First-principles data

A (001)-oriented surface of Li₂ZrS₃ (C2/m) (against: Si) was studied in band alignment (HSE06, as a correction to r2SCAN+rVV10) (remark: about 1.1 eV more on a face of like energy), where its minimum band offset relative to silicon (HSE06) equals -0.61 eV.

HfZr₂N (Cmc2₁) was studied in DFT (LDA), where its shear modulus G equals 73 GPa and its elastic modulus equals 188 GPa.

The (011) surface of AgGaTeSe (I212121) was studied in HSE06, as a correction to r2SCAN+rVV10, where its ionization energy of the lowest-energy surface (HSE06) equals 5.60 eV and its electron affinity (EA) from the HSE06 hybrid functional equals 4.18 eV.

Within r2SCAN+rVV10, In3AsSe3 (R3m) is found to have a density ρ of 5.46 g/cc, a signed distance to the hull of all other phases (positive above) of 1 meV/atom and a crystal binding energy relative to isolated atoms of 3.31 eV/atom.

Mg2SnS4 (Pnma) was studied in r2SCAN+rVV10, where its ΔH_f equals -1.18 eV/atom.

The (015) surface of V5GaC2 (Immm) was studied in DFT (r2SCAN), where its WF equals 3.81 eV.

Within DFT (r2SCAN), Co8RuGe8Te7 (P1) is found to have a volume of 17.4 Å³ per atom.

Ca₂ZnO₃ (C2/c) was studied in DFT (r2SCAN), where its ΔH_f equals -2.59 eV/atom.

A (100)-oriented surface of inverse perovskite Ba₃PbO was studied in DFT (r2SCAN), where its surface formation energy equals 0.63 J/m².

Within DFT (r2SCAN), a (001)-oriented surface of NbPd₆Ag (P4/mmm) (remark: on the PdAg side of (001), next to Ag and Pd) is found to have a r2SCAN dissociative adsorption energy of H₂ (adjacent fragments) of -0.73 eV.

Within DFT (r2SCAN), Mg₂Zn₃ (R-3m) is found to have a shear modulus G of 34 GPa and an elastic modulus of 88 GPa.

Within DFT (r2SCAN), β-dirubidium oxalate is found to have a density ρ of 3.35 g/cc, a signed distance to the hull of all other phases (positive above) of 30 meV/atom and a crystal binding energy relative to isolated atoms of 5.16 eV/atom.